Calculated properties

We ran PBEsol on tetragonal Nb2RhNiCu2Al2 in P-4m2 and found that its electron-phonon resistivity at 300 K is 65.3 micro-ohm cm.
When tetragonal MgTlAs in P4/nmm is calculated with r²SCAN (remark: doubtful: the gap is so narrow that the bands may be inverted), the m_h* (harmonic average over directions) is 0.489 m₀.
When Ba2LuTaO6 in Fm-3m is calculated with vdW-DF-cx, the formation energy is -3.60 eV per atom.
We ran LDA on orthorhombic Sr2TaNO3 in Cmcm (-1.2% biaxial strain in the (010) plane) and found that its calculated minimum direct band gap is 0.884 eV.